First-principles data

r2SCAN gives o-HfO2 (Pca2₁, polar) (epitaxial constraint: polar phase (101), biaxial strain 0%, orientation chosen by lowest energy for this phase) (remark: not checked against measurements) a shortest axis of the pseudocubic unit cell of 5.030 Å, an intermediate pseudocubic lattice parameter of 5.059 Å and a longest edge of the pseudocubic cell of 5.246 Å.
r2SCAN predicts that the tetragonal P42/nmc phase of HfO2 with Y (6.25% of cation sites) and Ce (3.12% of cation sites), charge-balanced by vacancies on 1.56% of the O sublattice (stress-free, Hf29Y2CeO63 SQS supercell, one configuration) (remark: the tetragonal cell has distorted in this method) has a shortest axis of the pseudocubic unit cell of 5.107 Å, an intermediate pseudocubic lattice parameter of 5.111 Å and a longest edge of the pseudocubic cell of 5.199 Å.
r²SCAN+rVV10 predicts that Hf0.75Zr0.25O2 with the antipolar Pbca structure (stress-free, Hf24Zr8O64 SQS supercell, one configuration) has a shortest axis of the pseudocubic unit cell of 5.002 Å, an intermediate pseudocubic lattice parameter of 5.057 Å and a longest edge of the pseudocubic cell of 5.229 Å.
PBEsol gives La/Ta co-doped orthorhombic Pbcn HfO2 with 6.25% La and 6.25% Ta on the cation sites (stress-free, Hf28La2Ta2O64 SQS supercell, one configuration) (remark: not checked against measurements) a shortest axis of the pseudocubic unit cell of 4.958 Å, an intermediate pseudocubic lattice parameter of 5.199 Å and a longest edge of the pseudocubic cell of 5.684 Å.
r2SCAN gives tetragonal (P42/nmc) HfO2 with Y on 12.5% of the cation sites and compensating vacancies on 3.12% of the O sites, with the dopants filling adjacent cation planes in turn, normal to the polar phase's a axis (Hf28Y4O62 supercell, zero stress) (remark: the tetragonal cell is distorted, and is tetragonal only on average) a shortest axis of the pseudocubic unit cell of 5.094 Å, an intermediate pseudocubic lattice parameter of 5.125 Å and a longest edge of the pseudocubic cell of 5.170 Å.
HSE06 gives Ce-substituted ZrO2 with the tetragonal P42/nmc structure and an Ce cation fraction of 25% (stress-free, Zr24Ce8O64 SQS supercell, one configuration) (remark: not checked against measurements) a shortest axis of the pseudocubic unit cell of 5.159 Å, an intermediate pseudocubic lattice parameter of 5.166 Å and a longest edge of the pseudocubic cell of 5.272 Å.
r²SCAN+rVV10 predicts that Gd-doped antipolar orthorhombic Pbca ZrO2 with 18.8% Gd on the cation sites and 4.69% charge-compensating O vacancies on the O sites (stress-free, Zr26Gd6O61 SQS supercell, one configuration) (remark: not checked against measurements; the antipolar phase is strongly distorted; a more distorted form of the stress-free antipolar phase is lower) has a shortest axis of the pseudocubic unit cell of 5.109 Å, an intermediate pseudocubic lattice parameter of 5.171 Å and a longest edge of the pseudocubic cell of 5.272 Å.
PBEsol predicts that polar orthorhombic (Pca21) Hf0.5Zr0.5O2 with Ce on 6.25% of the cation sites (clamped to the polar phase's (111) plane at +2% biaxial strain, in its own lowest orientation, one quasi-random Hf15Zr15Ce2O64 cell) (remark: not checked against measurements) has a shortest axis of the pseudocubic unit cell of 5.107 Å, an intermediate pseudocubic lattice parameter of 5.118 Å and a longest edge of the pseudocubic cell of 5.304 Å.